We ran GGA-PBEsol on Pb2TiCaO6 [P4mm, no. 99] and found that its direction-averaged hole mass mh (harmonic mean) is 0.694 m_0.
We ran vdW-DF-C09 on As2SSe2 [R-3m, no. 166] (+2.4% uniaxial strain along [11-20], other dimensions held) and found that its direction-averaged hole mass mh (harmonic mean) is 0.391 m_0.
We ran mTASK on AsFBr2 [Cm, no. 8] (remark: doubtful) and found that its direction-averaged hole mass mh (harmonic mean) is 2.815 m_0.
We ran r²SCAN+D3(BJ) on HfLi2Br6 [P-31m, no. 162] and found that its direction-averaged hole mass mh (harmonic mean) is 1.049 m_0, its VRH shear modulus G is 9.52 GPa, its VRH-averaged elastic modulus E is 23.85 GPa, its elastic stiffness c11 is 45.11 GPa and its elastic stiffness c12 is 12.09 GPa.
We ran GGA-PBEsol on MgCd4Zn3S8 [P3m1] (+0.8% uniaxial strain along [0001]) and found that its direction-averaged hole mass mh (harmonic mean) is 0.463 m_0, its E_strain is 0.328 meV per atom and its tension-positive uniaxial stress is 0.691 GPa.
We ran GGA-PBEsol on CdMg3CsP3 [Pmm2, no. 25] (on the lattice of CsMg3CdAs3) and found that its direction-averaged hole mass mh (harmonic mean) is 1.182 m_0, its VRH shear modulus G is 14.03 GPa, its VRH-averaged elastic modulus E is 34.91 GPa, its Poisson's ratio νH in the Hill approximation is 0.244 and its polycrystalline P-wave velocity is 3.587 km s⁻¹.
We ran mBJ on MgCN2 [R-3m, no. 166] (-0.5% biaxial strain in the (11-20) plane) and found that its direction-averaged hole mass mh (harmonic mean) is 1.337 m_0.
When CdSnO3 [R32] is calculated with PBEsol+D3(BJ) (remark: doubtful: the gap is so narrow that the bands may be inverted), the direction-averaged hole mass mh (harmonic mean) is 1.581 m_0.
When MgSrBa2S4 [P2/m, no. 10] is calculated with r²SCAN, the direction-averaged hole mass mh (harmonic mean) is 0.583 m_0, the VRH shear modulus G is 26.65 GPa, the VRH-averaged elastic modulus E is 68.17 GPa, the Poisson's ratio νH in the Hill approximation is 0.279 and the polycrystalline P-wave velocity is 4.741 km s⁻¹.
We ran GGA-PBEsol on CdPb3Te4 [R-3m, no. 166] (remark: doubtful: the gap is so narrow that the bands may be inverted) and found that its direction-averaged hole mass mh (harmonic mean) is 0.232 m_0.
When Zn5Mg3S6Te2 [P3m1, no. 156] is calculated with GGA-PBEsol, the direction-averaged hole mass mh (harmonic mean) is 0.300 m_0, the VRH shear modulus G is 23.02 GPa, the VRH-averaged elastic modulus E is 61.29 GPa, the elastic stiffness c11 is 95.76 GPa and the elastic stiffness c12 is 46.83 GPa.
When BiInNaCs [R3m, no. 160] is calculated with r²SCAN+D4, the direction-averaged hole mass mh (harmonic mean) is 0.392 m_0.
We ran r²SCAN on Ag3K2FrSb2 [R-3m, no. 166] (remark: doubtful) and found that its direction-averaged hole mass mh (harmonic mean) is 0.543 m_0.
When C5H6N2O4 [P-1, no. 2] (at 3 GPa) is calculated with PBEsol+D3(BJ) (remark: doubtful), the direction-averaged hole mass mh (harmonic mean) is 9.144 m_0.
We ran GGA-PBEsol on In3P2As [P-4m2, no. 115] (P-4m2 order with 44% unlike pairs) (remark: doubtful: the gap is so narrow that the bands may be inverted) and found that its direction-averaged hole mass mh (harmonic mean) is 0.057 m_0.
When Mg5SnS5Se [Pm] is calculated with GGA-PBEsol, the direction-averaged hole mass mh (harmonic mean) is 0.496 m_0.
We ran GGA-PBEsol on Ba4GeBr10 [I4/m, no. 87] (remark: doubtful) and found that its direction-averaged hole mass mh (harmonic mean) is 0.907 m_0.
We ran LDA on PbSb2O6 [P-31m] and found that its direction-averaged hole mass mh (harmonic mean) is 0.661 m_0.
We ran r²SCAN+D3(BJ) on SBr3 [Cm, no. 8] (remark: doubtful) and found that its direction-averaged hole mass mh (harmonic mean) is 3.174 m_0.
We ran MS2 on GeAt2 [P63mc, no. 186] and found that its direction-averaged hole mass mh (harmonic mean) is 1.132 m_0.
When pyrochlore TaTlO3 is calculated with r²SCAN, the direction-averaged hole mass mh (harmonic mean) is 0.768 m_0.
When Yb2O2S [P-3m1, no. 164] (at 6 GPa) is calculated with GGA-PBEsol (remark: 4f levels left out), the direction-averaged hole mass mh (harmonic mean) is 0.858 m_0.
When BaCaPBr [R-3m] is calculated with HSE06 (remark: doubtful), the direction-averaged hole mass mh (harmonic mean) is 5.854 m_0.
When AlLuO3 [R3m, no. 160] (on the lattice of BiAlO3) is calculated with LDA, the direction-averaged hole mass mh (harmonic mean) is 1.042 m_0.
When a sheet of Ge2Bi2Se5 is calculated with GGA-PBEsol, the direction-averaged hole mass mh (harmonic mean) is 0.744 m_0.
When TiZrHf2O8 [P-42m, no. 111] (-1% biaxial strain in the (001) plane) is calculated with GGA-PBEsol (remark: doubtful), the direction-averaged hole mass mh (harmonic mean) is 2.348 m_0.
We ran TM on MgZn2HgS4 [I-4] and found that its direction-averaged hole mass mh (harmonic mean) is 0.406 m_0.
When LiCd2InSe4 [I-42m] is calculated with r²SCAN, the direction-averaged hole mass mh (harmonic mean) is 0.381 m_0.
When AuNa3Te2 [I4132, no. 214] is calculated with r²SCAN (remark: doubtful), the direction-averaged hole mass mh (harmonic mean) is 2.107 m_0.
When Mg2HgS2Se [R3m, no. 160] is calculated with r²SCAN, the direction-averaged hole mass mh (harmonic mean) is 0.358 m_0.
We ran BEEF-vdW on SnHgLi2S2Se2 [Fmm2, no. 42] and found that its direction-averaged hole mass mh (harmonic mean) is 0.504 m_0.
When Cd3MgS2Se2 [R3m, no. 160] is calculated with TASK, the direction-averaged hole mass mh (harmonic mean) is 0.516 m_0.